Calculated properties

aqueous cleavage of the Si-O bond of Si(OH)3-OH by HF with acetic acid, microsolvated by 3 additional H2O, c(preassociated etchant) = 1 mol/L, associative path by ωB97M-V/C-PCM//B3LYP-D4 (remark: this method missed its lab check) -> Gibbs energy of the reactant complex relative to the separated reactants (25 °C) 31.3 kJ/mol, Gibbs energy of the first transition state relative to the separated reactants (Si-F forms, 25 °C) 54.8 kJ/mol, Gibbs energy of the first intermediate relative to the separated reactants (adduct, 25 °C) 36.3 kJ/mol, Gibbs energy of the second intermediate relative to the separated reactants (adduct, 25 °C) 14.0 kJ/mol, Gibbs energy of the third intermediate relative to the separated reactants (adduct, 25 °C) 13.9 kJ/mol, Gibbs energy of the third transition state relative to the separated reactants (Si-O breaks, 25 °C) 21.3 kJ/mol
aqueous cleavage of the Si-Si bond of Si(OH)-Si across the dimer of a nine-atom cage cut from Si(100) and capped with H (a cluster model of silicon) by water, in neat water with 3 additional explicit waters, direct route without adduct formation by LC-ωPBE-D3(BJ)/SMD//B3LYP-D4 (remark: this method missed its lab check) -> Gibbs energy of the reactant complex relative to the separated reactants (25 °C) 8.3 kJ/mol, Gibbs energy of the first transition state relative to the separated reactants (Si-O forms, Si-Si breaks and H transfer, 25 °C) 85.6 kJ/mol, Gibbs energy of the intermediate relative to the separated reactants (with the bond broken and a new group on the center, 25 °C) 73.2 kJ/mol, Gibbs energy of the second transition state relative to the separated reactants (2 H transfers, 25 °C) 74.5 kJ/mol, Gibbs energy of the product complex relative to the separated reactants (25 °C) -67.1 kJ/mol
the aqueous cleavage of the Ge-Ge bond of GeH2(GeH3)-GeH3 (a cluster model of germanium) by water (helped by ethylenediamine), 3 further explicit waters, etchant at 1 mol/L, direct path with no adduct by PBE0-D3(BJ)/SMD//B3LYP-D4 (remark: this method missed its lab check) -> Gibbs energy of the reactant complex relative to the separated reactants (25 °C) 20.7 kJ/mol, Gibbs energy of the intermediate relative to the separated reactants (with the bond broken and a new group on the center, 25 °C) 100.2 kJ/mol, Gibbs energy of the second transition state relative to the separated reactants (H transfer, 25 °C) 120.0 kJ/mol, Gibbs energy of the product complex relative to the separated reactants (25 °C) 49.4 kJ/mol
NH3-assisted Si-O hydrolysis step in aqueous etching of SiO2 (modeled by the Si(OH)3-OSi(OH)3 cluster), 3 additional explicit water molecules, 1 M etchant, associative mechanism by PBE0-D3(BJ)/SMD//B3LYP-D4 (remark: this method missed its lab check) -> Gibbs energy of the reactant complex relative to the separated reactants (25 °C) -10.2 kJ/mol, Gibbs energy of the first transition state relative to the separated reactants (Si-O forms and H transfer, 25 °C) 43.1 kJ/mol, Gibbs energy of the intermediate relative to the separated reactants (adduct, 25 °C) 33.6 kJ/mol, Gibbs energy of the second transition state relative to the separated reactants (Si-O breaks, 25 °C) 50.7 kJ/mol, Gibbs energy of the product complex relative to the separated reactants (25 °C) 5.5 kJ/mol